Calculated properties

Compound; Symmetry; Case; Theory; Remark; Result
NbAu3; P4/mmm; -; DFT (r2SCAN); -; "average DOS within approximately ±0.2 eV of the Fermi level 0.540 states/eV per atom; average Fermi velocity 6.282 10⁵ m/s; unscreened plasma energy averaged over polarisation directions 6.271 eV; in-plane Drude plasma frequency 6.991 eV; Drude plasma energy ħω_p along the c axis 4.495 eV; orientation-averaged ρλ product 9.554 10⁻¹⁶ Ω m²"
Sn2Ge3C; P3m1; -; LAK; -; average DOS within approximately ±0.2 eV of the Fermi level 0.086 states/eV per atom
MgCrO2; P4/mmm; -; SOGGA; not the ground state; "average DOS within approximately ±0.2 eV of the Fermi level 0.290 states/eV per atom; average Fermi velocity 4.651 10⁵ m/s; spin polarisation of the electronic states near the Fermi level 45.06 %; maximum spin magnetic moment on a single atom 3.346 μ_B"
AuScLaSi2; I-4m2; -; DFT (r2SCAN); -; "average DOS within approximately ±0.2 eV of the Fermi level 0.489 states/eV per atom; unscreened plasma energy averaged over polarisation directions 2.777 eV; in-plane Drude plasma frequency 2.325 eV; Drude plasma energy ħω_p along the c axis 3.510 eV; orientation-averaged ρλ product 23.57 10⁻¹⁶ Ω m²; in-plane ρ0 × λ (⊥ c) 32.57 10⁻¹⁶ Ω m²"
MgSn5; P-62m; +2.25% uniaxial strain along [0001]; OFR2; -; average DOS within approximately ±0.2 eV of the Fermi level 0.502 states/eV per atom
Ga2NbTiAs2; P4mm; at the lattice parameters of TiNbSi2As2; DFT (LDA); -; average DOS within approximately ±0.2 eV of the Fermi level 0.436 states/eV per atom
Sc2AsTe; P63/mmc; (0001) in-plane biaxial strain of -1%; WC; -; average DOS within approximately ±0.2 eV of the Fermi level 0.534 states/eV per atom
AlCuPtAg; Pmmm; -; DFT (r2SCAN); -; "average DOS within approximately ±0.2 eV of the Fermi level 0.342 states/eV per atom; average Fermi velocity 7.662 10⁵ m/s"